zinc-blende InP [F-43m] / r2SCAN+rVV10 / theoretical Kane energy at the minimum direct band gap 13.37 eV
orthorhombic WO2Cl2 [Pmc2_1] / r2SCAN+D4 / theoretical Kane energy at the minimum direct band gap 0.07 eV
tetragonal BeCa2N2 [I4/mmm] / r²SCAN / theoretical Kane energy at the minimum direct band gap 0.00 eV
tetragonal In2MgTe4 [I-4] / r²SCAN / theoretical Kane energy at the minimum direct band gap 6.64 eV / theoretical optical absorption edge minus bandgap 0.10 eV
orthorhombic ZnSe2O5 [Pbcn] / r²SCAN / theoretical Kane energy at the minimum direct band gap 0.00 eV
ScCl2F [Immm] / r2SCAN+rVV10 / theoretical Kane energy at the minimum direct band gap 0.47 eV
orthorhombic Zn2CdO3 [Cmc2_1] / r²SCAN / theoretical Kane energy at the minimum direct band gap 2.90 eV / theoretical optical absorption edge minus bandgap 0.06 eV
tetragonal ZnLaSbO [P4/nmm] / r2SCAN+rVV10 / theoretical Kane energy at the minimum direct band gap 0.00 eV
Cs5SiP3 [Pnma] / r2SCAN+rVV10 / theoretical Kane energy at the minimum direct band gap 0.05 eV
Pb2(BO3)F [P1], gap: HSE06, wavelength: 589, thickness: 500 / r²SCAN / theoretical Kane energy at the minimum direct band gap 0.27 eV
monoclinic NaSbSe2 [C2/c] / r2SCAN+rVV10 / theoretical Kane energy at the minimum direct band gap 0.00 eV
Li2CuAlAs2 [P-4m2], gap: HSE06, wavelength: 589, thickness: 500 / r²SCAN / theoretical Kane energy at the minimum direct band gap 2.22 eV
orthorhombic LuLiC [Pnma] / r2SCAN+D4 / theoretical Kane energy at the minimum direct band gap 0.27 eV / theoretical optical absorption edge minus bandgap 0.19 eV
tetragonal AlLiCl4 [I-4], gap: HSE06, wavelength: 589, thickness: 500 / r2SCAN+rVV10 / theoretical Kane energy at the minimum direct band gap 7.79 eV
YScO3 [R3c] / r²SCAN / theoretical Kane energy at the minimum direct band gap 0.10 eV
orthorhombic TiOBr2 [Imm2] / r2SCAN+rVV10 / theoretical Kane energy at the minimum direct band gap 0.03 eV
Ti2O3(C2O4) [C2/m], gap: HSE06, wavelength: 589, thickness: 500 / r2SCAN+rVV10 / theoretical Kane energy at the minimum direct band gap 0.11 eV
K4CaZnSe4 [I222] / r²SCAN / theoretical Kane energy at the minimum direct band gap 1.82 eV
orthorhombic CdHgS2 [Ibam], gap: HSE06, wavelength: 589, thickness: 500 / r2SCAN+rVV10 / theoretical Kane energy at the minimum direct band gap 1.98 eV
rhombohedral NbNaTe2 [R3m], gap: G0W0, wavelength: 1064, thickness: 500 / r²SCAN / theoretical Kane energy at the minimum direct band gap 1.78 eV
Cs2SnCl4 [I4/mmm] / r2SCAN+rVV10 / theoretical Kane energy at the minimum direct band gap 3.66 eV
orthorhombic KB5C [Pnma] / r2SCAN+rVV10 / theoretical Kane energy at the minimum direct band gap 0.14 eV
paraelectric SbSI [Pnma] / r2SCAN+D4 / theoretical Kane energy at the minimum direct band gap 0.21 eV
orthorhombic Sn2TeSe [Pmn2_1] / r²SCAN / theoretical Kane energy at the minimum direct band gap 0.38 eV